Calculated properties

With r2SCAN+rVV10, we obtain for Sr-doped wurtzite Zn₀.₆₇Mg₀.₃₃O with Sr on 4.17% of cation sites (no applied stress, one SQS realization with cell contents Zn₃₀Mg₁₆Sr₂O₄₈, uniformly poled (one domain)) a frozen-ion piezoelectric stress coefficient e33 of -0.47 C/m2, an e33 (internal-strain contribution) of 1.98 C/m2 and a frozen-ion elastic constant C33 of 280 GPa.

With rev-vdW-DF2, we obtain for CCHC adsorbed on Rh(111) with an O precoverage of 7.9 nm⁻² (cell cross-section 1.01 nm^2) (remark: the layer rearranges into a higher form than its reference, and a lower one may exist; the search may have missed a lower arrangement of the layer) a shortest C–Rh bond length between adsorbate and surface of 1.94 angstrom, a carbon–carbon bond length in the adsorbate of 1.44 angstrom and a C–H bond distance in the adsorbate of 1.09 angstrom.

Calculations on BCl₃ on the α-cristobalite SiO₂(101) facet with 4.9 F atoms per nm² (molecularly adsorbed at 0.61 per nm²) with r2SCAN+rVV10 yield a min. nonbonded d(B···F), B in adsorbate, F in surface of 2.94 angstrom and a largest change in d(B–Cl) from the free to the adsorbed molecule of 0.010 angstrom.

With rev-vdW-DF2, we obtain for *W(OH)Cl₄ → *WOCl₄ + *H over W(110) (remark: this method puts whole depositions too far uphill) a reaction energy with each species adsorbed separately of -0.72 eV.

With RPBE ΔSCF on r2SCAN+rVV10 geometries, we obtain for a surface Ru atom (bonded to 6 Al and 4 Ru, and to Cl of the adsorbate; 0.2 Å above the adsorbate-free surface's top heavy atom; one of 4 alike) beside intact adsorbed MoCl5 on clean (110) surface of RuAl (at a coverage of 1.00/nm²) (remark: its lab check passed, but had no case like this; its calibration, in a metal, may not carry over; at best metastable, as a reacted form is lower) a Ru 3d5/2 BE (vs. EF, one-point calibration to experiment) of 279.00 eV.

Calculations on anatase TiO₂:Al,H (1 Al replacing Ti, 1 interstitial H, 8-formula-unit cell) (stress-free P1 cell, most stable atomic arrangement found, axes from the ideal anatase lattice (a ≤ b), evaluated for a single domain at 0 K with strain clamped) with PBEsol (remark: the same calculation in r2SCAN+rVV10 missed its lab check) yield an effective dielectric constant along the b axis over a ±1 MV/cm field range of 54.9, an induced polarization ΔPb at 1 MV/cm (E ∥ b, polarity with the weaker response) of 4.74 μC cm⁻², a stored energy density at 1 MV/cm along the b axis for the stiffer field polarity of 2.34 J/cm³, an induced polarisation along the b axis at 1 MV/cm (softer polarity) of 4.81 μC cm⁻² and a stored energy density U under an electric field of 1 MV/cm in the more polarizable sense along b of 2.38 J/cm³.

Calculations on a C atom (bonded to 2 F and C, and to Si of the surface; one of 2 alike) of intact adsorbed hexafluorobutadiene on bare Si(100) in the p(2×2) buckled-dimer reconstruction (at a coverage of 0.85/nm²) with r2SCAN+rVV10 yield a smallest bonded C–F distance of 1.36 angstrom, a maximum C–F bond length of 1.39 angstrom, a C-C bond distance of 1.57 angstrom, an adsorbate–surface C–Si bond length of 1.97 angstrom and a z − z(top heavy atom of the adsorbate-free surface) of 1.3 angstrom.

Calculations on polar orthorhombic ZrO₂ doped with 12.5% Ce (cation-site basis), dopant-ordered by filling adjacent cation planes perpendicular to the Pca2_1 c axis in turn (relaxed lattice, Zr₂₈Ce₄O₆₄ simulation cell) with PBEsol yield a tr(ε^S)/3 (static, relative) of 30.4, an εaa(0) at fixed strain, a being the long axis of 25.1, a κ along b (static, fixed strain) of 31.2 and a static dielectric tensor component ε33 at fixed strain, with 3 along the polar axis c of 35.0.

With one-shot HSE06 on r2SCAN+rVV10 orbitals and geometries, we obtain for a free-standing (001) slab of tetragonal (P42/nmc) HfO₂ with 12 cation layers (orientation given in the axes of a 3.6 × 3.6 × 5.2 Å cell, both faces clean) (remark: not checked against measurements; the k-mesh can miss a band edge) a mean electron affinity χ of the two faces, referenced to the bulk conduction band minimum of 2.75 eV.

Calculations on the gas-phase dissociation Zn(nBu) → Zn + nBu with CCSD(T)//ωB97X-D3(BJ) (remark: not checked against measurements) yield a BDE(0 K) of 0.58 eV.

Calculations on a surface Cu atom (bonded to 9 Cu; level with the surface's top heavy atom; one of 16 alike) of pristine copper (111) substrate with r2SCAN ΔSCF on r2SCAN+rVV10 geometries yield a Cu 2p3/2 BE (vs. EF, one-point calibration to experiment) of 932.48 eV, a Cu 2p3/2 chemical shift referenced to the substrate's own Cu 2p3/2 line of -0.32 eV, an initial-state Cu 2p3/2 chemical shift referenced to the substrate signal of -0.40 eV and a relaxation contribution to the Cu 2p3/2 chemical shift with respect to the substrate peak of 0.08 eV.

With HISS, we obtain for the Niᵢ defect in wurtzite gallium mononitride (total magnetic moment 2 μB for q = +2 and 1 μB for q = +1) (remark: this method missed its lab check) a double donor level (2+/1+) above Ev of 1.51 eV and a double donor level (2+/1+) below Ec of 2.55 eV.

With ωB97M-V//ωB97X-D3(BJ), we obtain for the removal of one chlorine atom from an isolated RuCl(OH) molecule to leave Ru(OH) (remark: not checked against measurements) a BDE(0 K) of 4.12 eV.

With r2SCAN+rVV10, we obtain for the reaction Ru(EtCp)2 → C14H17Ru* + H* (by C-H scission; Ru(EtCp)2 = bis(ethylcyclopentadienyl)ruthenium) at a full inhibitor layer of 3-hexyne (bound by hexyne → C6H9* + ½ H2; 3.2 per nm²), less one molecule per cell, on bare Ru(0001) (1.57 nm² cell) (remark: not checked against measurements) a transition-state energy relative to the separated reactants of 0.17 eV, an activation barrier from the adsorbed state of 0.94 eV, a ΔETS, inhibited minus uninhibited surface, each at its best site of 2.47 eV and a reaction energy to the adsorbed products, relative to the separated reactants of -0.44 eV.

Calculations on gaseous GaCl2(dmae)⁻ (doublet, rearranged, anion of: dichloro(2-dimethylaminoethoxo)gallium) with ωB97X-D3(BJ) yield a shortest d(Ga–Cl) of 2.274 angstrom, an interatomic distance d(Ga-O) of 1.852 angstrom and an interatomic distance d(Ga-N) of 4.477 angstrom.

With r2SCAN on HSE06 geometries, we obtain for the Cr_In defect in bixbyite diindium trioxide (Ia3̄, No. 206) (charge +1, spin 1, on the In site with 6 O at a mean 2.19 Å, about C2 symmetry, nucleus: In with 6 O at 2.11 to 2.26 Å, 3.83 Å from the atom with the most spin, mean of 2 alike) a CQ(¹¹⁵In) of -148 MHz and a ∫(ρ↑ − ρ↓) dV over the atom's Voronoi cell of 0.000 electrons.